First-principles data

According to transition-state theory on r²SCAN+rVV10, the reaction O-H* + Mo(MeCp)(CO)2(NO) → O-Mo(CO)2(NO)* + MeCpH (Mo(MeCp)(CO)2(NO) = dicarbonyl(methylcyclopentadienyl)(nitrosyl)molybdenum) at a full inhibitor layer of bis(dimethylamino)dimethylsilane (bound by SiMe2(NMe2)2 + H* → SiC4H12N* + C2H7N; 2.1 per nm²), less one molecule per cell, on amorphous SiO2 with 4.1 OH per nm² (1.45 nm² cell, gas at 10 Pa) (remark: not checked against measurements; one patch of a glass that a learned potential made; the reference layer relaxed to a lower form; the slab has a lower form; with estimated vibrations) has a Arrhenius activation energy of desorption of the gaseous product (250 °C) of 1.11 eV, a log10 of the prefactor of desorption of the gaseous product in s⁻¹ (250 °C) of 17.6 and a log10 of the rate constant of desorption of the gaseous product in s⁻¹ (250 °C) of 6.9.